Computed values

We ran HSE06+rVV10 on r²SCAN+rVV10 geometries on one Cr atom on free-standing monolayer 1H-MoS2 with Re in place of one Mo (remark: the same calculation in r2SCAN+rVV10 missed its lab check; the top is a crossing of two electronic states) and found that its energy at the penetration transition state, referenced to the free atom is 1.07 eV and its transition-state energy of through-layer migration, adatom on the pristine layer as reference is 2.28 eV.
We ran rev-vdW-DF2 on r²SCAN+rVV10 geometries on one In atom on free-standing graphene with a six-atom hole (one ring) whose 6 rim atoms each carry one F (remark: the same calculation in r2SCAN+rVV10 missed its lab check; may not be converged) and found that its energy at the penetration transition state, referenced to the free atom is -0.40 eV and its transition-state energy of through-layer migration, adatom on the pristine layer as reference is 0.55 eV.
We ran rev-vdW-DF2 on r²SCAN+rVV10 geometries on one Hf atom on free-standing monolayer h-BN with a single N vacancy (remark: the same calculation in r2SCAN+rVV10 missed its lab check; the highest hop lies on one face, not in the crossing) and found that its energy at the penetration transition state, referenced to the free atom is -1.86 eV and its transition-state energy of through-layer migration, adatom on the pristine layer as reference is -1.09 eV.
When lone tungsten atom on a free-standing one-layer 1T-PtSe2 membrane with one missing Se atom in the top face is calculated with RPBE on r²SCAN+rVV10 geometries (remark: the same calculation in r2SCAN+rVV10 missed its lab check; may not be converged), the energy at the penetration transition state, referenced to the free atom is -2.26 eV.
When one Ir atom on free-standing graphene with a six-atom hole (one ring) whose 6 rim atoms each carry one F is calculated with RPBE on r²SCAN+rVV10 geometries (remark: the same calculation in r2SCAN+rVV10 missed its lab check; the highest hop lies on one face, not in the crossing), the energy at the penetration transition state, referenced to the free atom is 0.21 eV and the transition-state energy of through-layer migration, adatom on the pristine layer as reference is 0.86 eV.
When one tantalum atom on an unsupported 1T-TiS2 monolayer with two sulfur vacancies, one on each side, at the closest possible distance is calculated with r²SCAN+rVV10 (remark: this method missed its lab check; includes a lasting relaxation of the sheet; the empty opening is metastable), the energy at the penetration transition state, referenced to the free atom is -5.19 eV, the relative energy of the pass-through transition state (zero: Ta atom in its bulk) is 3.12 eV and the transition-state energy of through-layer migration, adatom on the pristine layer as reference is 1.32 eV.
When one Au atom on free-standing monolayer 1H-MoTe2 with O in place of one Te of the upper face is calculated with HSE06+rVV10 on r²SCAN+rVV10 geometries (remark: the same calculation in r2SCAN+rVV10 missed its lab check), the energy at the penetration transition state, referenced to the free atom is 0.13 eV and the transition-state energy of through-layer migration, adatom on the pristine layer as reference is 1.38 eV.
When lone bismuth atom on a free-standing one-layer 1T-SnS2 membrane with one missing S atom in the top face is calculated with RPBE on r²SCAN+rVV10 geometries (remark: the same calculation in r2SCAN+rVV10 missed its lab check; may not be converged), the energy at the penetration transition state, referenced to the free atom is 0.67 eV and the transition-state energy of through-layer migration, adatom on the pristine layer as reference is 1.12 eV.
When isolated Y atom on defective free-standing ML GaS (one V_S, upper face) is calculated with RPBE on r²SCAN+rVV10 geometries (remark: the same calculation in r2SCAN+rVV10 missed its lab check; may not be converged; the highest hop lies on one face, not in the crossing), the energy at the penetration transition state, referenced to the free atom is -2.11 eV and the transition-state energy of through-layer migration, adatom on the pristine layer as reference is -0.96 eV.
When single Cr atom on suspended graphene with a hexavacancy (one C6 ring missing) whose 6 rim atoms are each saturated with one F is calculated with RPBE on r²SCAN+rVV10 geometries (remark: the same calculation in r2SCAN+rVV10 missed its lab check), the energy at the penetration transition state, referenced to the free atom is 0.51 eV and the transition-state energy of through-layer migration, adatom on the pristine layer as reference is 0.46 eV.
We ran RPBE on rev-vdW-DF2 geometries on Mg/1H-NbS2 monolayer with one upper-face S monovacancy (one Mg atom, no substrate) (remark: the same calculation in r2SCAN+rVV10 missed its lab check) and found that its energy at the penetration transition state, referenced to the free atom is 0.28 eV and its transition-state energy of through-layer migration, adatom on the pristine layer as reference is 2.71 eV.
We ran rev-vdW-DF2 on r²SCAN+rVV10 geometries on one Ru atom on free-standing monolayer h-BN with a four-atom hole (one N and its three neighbours) whose 6 rim atoms are replaced by O (remark: the same calculation in r2SCAN+rVV10 missed its lab check; the top is a crossing of two electronic states) and found that its energy at the penetration transition state, referenced to the free atom is -0.02 eV and its transition-state energy of through-layer migration, adatom on the pristine layer as reference is 1.14 eV.
We ran rev-vdW-DF2 on r²SCAN+rVV10 geometries on lone yttrium atom on a free-standing one-layer 1T-HfSe2 membrane with one missing Se atom in the top face (remark: the same calculation in r2SCAN+rVV10 missed its lab check; may not be converged) and found that its energy at the penetration transition state, referenced to the free atom is -2.35 eV and its transition-state energy of through-layer migration, adatom on the pristine layer as reference is 2.00 eV.
We ran RPBE on r²SCAN+rVV10 geometries on one manganese atom on an unsupported 1T-PtSe2 monolayer with two selenium vacancies, one on each side, at the closest possible distance (remark: the same calculation in r2SCAN+rVV10 missed its lab check) and found that its energy at the penetration transition state, referenced to the free atom is -2.85 eV and its transition-state energy of through-layer migration, adatom on the pristine layer as reference is -1.43 eV.
We ran rev-vdW-DF2 on r²SCAN+rVV10 geometries on single Ti atom on freestanding monolayer 1H-MoTe2 with a V_Mo defect (remark: the same calculation in r2SCAN+rVV10 missed its lab check; the top is a crossing of two electronic states) and found that its energy at the penetration transition state, referenced to the free atom is -4.22 eV and its transition-state energy of through-layer migration, adatom on the pristine layer as reference is -2.26 eV.
We ran r²SCAN+rVV10 on rev-vdW-DF2 geometries on single Sr atom on free-standing ML 1H-TaS2 with one empty S column (remark: this method missed its lab check; noisy, as this method makes the sheet falsely magnetic) and found that its energy at the penetration transition state, referenced to the free atom is -1.04 eV and its transition-state energy of through-layer migration, adatom on the pristine layer as reference is 3.96 eV.
We ran r²SCAN+rVV10 on one K atom on free-standing graphene with a divacancy whose 4 rim atoms are replaced by N and O in turn (remark: this method missed its lab check; the top is a crossing of two electronic states) and found that its energy at the penetration transition state, referenced to the free atom is 1.42 eV, its relative energy of the pass-through transition state (zero: K atom in its bulk) is 2.34 eV and its transition-state energy of through-layer migration, adatom on the pristine layer as reference is 2.88 eV.
We ran HSE06+rVV10 on r²SCAN+rVV10 geometries on one In atom on free-standing monolayer 1T-HfSe2 with two Se vacancies, one in each face and as close as they can be (remark: the same calculation in r2SCAN+rVV10 missed its lab check; may not be converged; the empty opening is metastable) and found that its energy at the penetration transition state, referenced to the free atom is -1.67 eV and its transition-state energy of through-layer migration, adatom on the pristine layer as reference is 0.52 eV.
When one W atom on defect-free freestanding single-layer 1H-MoS2 is calculated with HSE06+rVV10 on r²SCAN+rVV10 geometries (remark: the same calculation in r2SCAN+rVV10 missed its lab check), the energy at the penetration transition state, referenced to the free atom is -0.74 eV.
We ran r²SCAN+rVV10 on Zr single atom on free-standing 1H-phase MoS2 monolayer with one Nb dopant occupying one Mo site (remark: this method missed its lab check) and found that its energy at the penetration transition state, referenced to the free atom is -1.01 eV, its relative energy of the pass-through transition state (zero: Zr atom in its bulk) is 4.95 eV and its transition-state energy of through-layer migration, adatom on the pristine layer as reference is 1.95 eV.
When one H atom on free-standing pristine graphene is calculated with r²SCAN+rVV10 (remark: not checked against measurements; roughly relaxed, and needn't be a minimum or a saddle), the energy relative to the free atom (held at the neck of the widest channel) is 3.57 eV.
We ran r²SCAN+rVV10 on single Sb atom on suspended 1H-MoS2 monolayer with a 21.8° 5-7 tilt grain boundary having Mo-Mo bonds (remark: this method missed its lab check; the saddle is unconfirmed) and found that its energy at the penetration transition state, referenced to the free atom is 0.39 eV, its relative energy of the pass-through transition state (zero: Sb atom in its bulk) is 3.18 eV and its transition-state energy of through-layer migration, adatom on the pristine layer as reference is 0.67 eV.
When one Pd atom on free-standing graphene with a Stone-Wales defect is calculated with HSE06+rVV10 on r²SCAN+rVV10 geometries (remark: the same calculation in r2SCAN+rVV10 missed its lab check; the highest hop lies on one face, not in the crossing), the energy at the penetration transition state, referenced to the free atom is 3.54 eV and the transition-state energy of through-layer migration, adatom on the pristine layer as reference is 4.73 eV.
We ran r²SCAN+rVV10 on one Hf atom on free-standing monolayer 1T-PtS2 with two S vacancies, one in each face and as close as they can be (remark: this method missed its lab check; may not be converged; the empty opening is metastable) and found that its energy at the penetration transition state, referenced to the free atom is -7.93 eV, its relative energy of the pass-through transition state (zero: Hf atom in its bulk) is -1.24 eV and its transition-state energy of through-layer migration, adatom on the pristine layer as reference is -2.10 eV.
We ran RPBE on r²SCAN+rVV10 geometries on one Ir atom on free-standing monolayer 1H-MoS2 with three empty S columns about one ring (remark: the same calculation in r2SCAN+rVV10 missed its lab check; may not be converged) and found that its energy at the penetration transition state, referenced to the free atom is -5.26 eV and its transition-state energy of through-layer migration, adatom on the pristine layer as reference is -2.82 eV.
We ran rev-vdW-DF2 on r²SCAN+rVV10 geometries on one rhodium atom on an unsupported 1T-PtSe2 monolayer with two selenium vacancies, one on each side, at the closest possible distance (remark: the same calculation in r2SCAN+rVV10 missed its lab check) and found that its energy at the penetration transition state, referenced to the free atom is -3.77 eV and its transition-state energy of through-layer migration, adatom on the pristine layer as reference is -0.43 eV.
We ran HSE06+rVV10 on r²SCAN+rVV10 geometries on Ca/1H-MoS2 monolayer with one upper-face S monovacancy (one Ca atom, no substrate) (remark: the same calculation in r2SCAN+rVV10 missed its lab check; an electronic state is unsure) and found that its energy at the penetration transition state, referenced to the free atom is 3.34 eV and its transition-state energy of through-layer migration, adatom on the pristine layer as reference is 4.88 eV.
We ran rev-vdW-DF2 on r²SCAN+rVV10 geometries on one Ta atom on defect-free freestanding single-layer 1H-WS2 (remark: the same calculation in r2SCAN+rVV10 missed its lab check) and found that its energy at the penetration transition state, referenced to the free atom is -0.34 eV.
When isolated Mg atom on defective free-standing ML GaS (one V_S, upper face) is calculated with rev-vdW-DF2 on r²SCAN+rVV10 geometries (remark: the same calculation in r2SCAN+rVV10 missed its lab check), the energy at the penetration transition state, referenced to the free atom is 0.71 eV and the transition-state energy of through-layer migration, adatom on the pristine layer as reference is 0.88 eV.
When single Ni atom on free-standing ML 1H-MoS2 with one empty S column is calculated with r²SCAN+rVV10 (remark: this method missed its lab check; the top is a crossing of two electronic states), the energy at the penetration transition state, referenced to the free atom is -1.75 eV, the relative energy of the pass-through transition state (zero: Ni atom in its bulk) is 3.10 eV and the transition-state energy of through-layer migration, adatom on the pristine layer as reference is 1.52 eV.
When one V atom on free-standing monolayer 1T-SnS2 with two S vacancies, one in each face and as close as they can be is calculated with rev-vdW-DF2 on r²SCAN+rVV10 geometries (remark: the same calculation in r2SCAN+rVV10 missed its lab check; may not be converged), the energy at the penetration transition state, referenced to the free atom is -4.08 eV and the transition-state energy of through-layer migration, adatom on the pristine layer as reference is 0.97 eV.
When Na/1H-NbS2 monolayer with one upper-face S monovacancy (one Na atom, no substrate) is calculated with r²SCAN+rVV10 on rev-vdW-DF2 geometries (remark: this method missed its lab check; noisy, as this method makes the sheet falsely magnetic), the energy at the penetration transition state, referenced to the free atom is 1.55 eV and the transition-state energy of through-layer migration, adatom on the pristine layer as reference is 4.78 eV.